First-principles data

* Sr₂MgAlN₃ [#1]: r2SCAN meta-GGA volume per atom 16 Å3/atom
* MgTi₃O₆ [#146], treated as non-magnetic: r2SCAN meta-GGA E_form -3.2 eV/atom